{"formula": "SnTeSe", "sg": "C2/m", "xc": "r2SCAN+rVV10", "elastic stiffness constant C11 [GPa]": 28.2, "elastic stiffness constant C12 [GPa]": 19.5, "elastic stiffness constant C13 [GPa]": 26.6, "elastic stiffness constant C22 [GPa]": 82.4, "elastic stiffness constant C23 [GPa]": 26.8, "elastic stiffness constant C33 [GPa]": 63.6}
{"formula": "LaCr(AsO4)2", "sg": "P-3m1", "xc": "r2SCAN+U shifted to the HSE06 gap", "threshold energy for direct absorption of 1 per micrometer [eV]": 5.17, "calculated blueshift of the absorption onset from the bandgap [eV]": 0.36, "threshold energy for direct absorption of 10 per micrometer [eV]": 5.74, "direct contribution to the absorption coefficient at 589 nm [per μm]": 0.00, "photovoltaic efficiency limit of a 0.5 μm film from direct optical transitions [%]": 0.0}
{"formula": "Sc6AgGa3", "sg": "P21/m", "xc": "r²SCAN", "shortest Sc–Ga distance [angstrom]": 2.75, "shortest Sc–Ag distance [angstrom]": 2.76, "Sc–Sc nearest-neighbor distance [angstrom]": 2.96}
{"formula": "MnSn5Se6", "sg": "#12", "xc": "r2SCAN+rVV10", "mean Bader basin volume V_Bader of Mn [Å^3]": 13.5, "mean Bader basin volume V_Bader of Sn [Å^3]": 23.5, "mean Bader basin volume V_Bader of Se [Å^3]": 29.8}